bilayer of BiTeI (Te-Bi-I from the bottom) on BiTeI (I-Bi-Te from the bottom) in AcB AcB stacking, stacking listed bottom to top, anions in uppercase by rev-vdW-DF2 (remark: not checked against measurements) → ω_shear (rigid layers) 16.7 cm^-1, interlayer breathing mode of rigid layers 21.5 cm^-1